Calculated properties

formula	case	functional	remark	energy required for desorption of the etch product [eV]
amorphous ZrF4 (a-ZrF4)	reaction Zr(hfac)4* → Zr vacancy + Zr(hfac)4(g) at a top Zr atom (originally bonded to 6 F), 1.39 nm² supercell	ωB97M-V//r²SCAN+rVV10	not checked against measurements; a state may be metastable; crowded by its periodic images; one site of one small amorphous model	1.68